DFT results

Formula; System; Functional; Remark; Result
wurtzite-structure Ga₀.₇₅Sc₀.₂₅N with 4.17% of its cation sites occupied by Y; stress-free, Ga₃₄Sc₁₂Y₂N₄₈ SQS supercell, one configuration, monodomain; r2SCAN; the same calculation in r2SCAN+rVV10 missed its lab check; "piezoelectric strain coefficient d33 10.5 pm/V; piezoelectric strain coefficient d31 -4.1 pm/V; piezoelectric strain coefficient d15 -3.4 pm/V; thin-film piezoelectric coefficient d33,f along c, substrate-clamped 6.56 pm/V"
IrO adsorbed on Ir(111); -; RPBE//rev-vdW-DF2; the same calculation in rev-vdW-DF2 missed its lab check; E_f [reference phases: Ir(s), H₂O(g), H₂(g)] 1.26 eV
gas-phase dissociative ionization e⁻ + InMe(Me-amd) → In(Me-amd) + CH3⁺ + 2 e⁻; Me-amd: N,N'-dimethylacetamidinato; B2GP-PLYP-D3(BJ)//ωB97X-D3(BJ); not checked against measurements; thermodynamic energy threshold E_thr at 0 K 10.57 eV
amorphous SiO₂ with a surface OH density of 4.1 nm⁻²; etch step (*O)3SiCl + HF(g) → (*O)2SiClF + *OH (HF breaking the Si-O back bond), initial d(Si-O) = 1.61, 1.63, 1.64 Å and d(Si-Cl) = 2.01 Å at the reacting Si, 1.64 Å bond broken, cell area 1.45 nm²; RPBE//r2SCAN+rVV10; "r2SCAN+rVV10 missed its lab check on barriers; one patch of a glass that a learned potential made; one site of one small amorphous model; the surface is metastable, as it has a lower form"; "activation energy Ea with respect to the adsorbed reactant state 1.46 eV; TS energy relative to isolated reactants 1.11 eV; backward barrier 2.28 eV"
the gas-phase reaction CH3CH(CH3)NHCCH → CH3CHCH2 + CHCNH2; -; rev-vdW-DF2//PBE0-D3(BJ); not checked against measurements; enthalpy of reaction at 298 K 78.3 kJ mol⁻¹
gaseous PCl; name: phosphorus monochloride; ωB97X-D3(BJ); -; r(P-Cl) 2.011 Å
Hf₀.₅Zr₀.₅O₂ (Pca2₁) doped with Ge at 6.25% of the cation sublattice; in-plane cell vectors of the polar phase's (001) plane scaled by +2% biaxial strain, own orientation of lowest energy, one special quasi-random Hf₁₅Zr₁₅Ge₂O₆₄ cell; r2SCAN+rVV10; -; "effective coordination number of O 3.1; mean bond distance of O to its bonded neighbours 2.110 Å"
isolated neutral Cs–La atom pair; lowest-energy electronic state found; scalar-relativistic r2SCAN; -; "energy gap between the two lowest electronic configurations found at 1.6 Å 0.17 eV; energy gap between the two lowest electronic configurations found at 1.8 Å 0.03 eV; energy gap between the two lowest electronic configurations found at 2 Å 0.03 eV; energy gap between the two lowest electronic configurations found at 2.2 Å 0.12 eV; energy gap between the two lowest electronic configurations found at 2.4 Å 0.06 eV; energy gap between the two lowest electronic configurations found at 2.6 Å 0.01 eV"